{"compound": "SiMe3(NHSiMe3) adsorbed on bare GaAs(110)", "system": "intact molecule, surface coverage 0.74 nm^-2", "method": "r²SCAN+rVV10", "shortest bond from adsorbate N to surface Ga [Å]": 2.24, "largest change in Si-N bond length on adsorption [Å]": 0.096, "largest change in N-H bond length on adsorption [Å]": 0.019}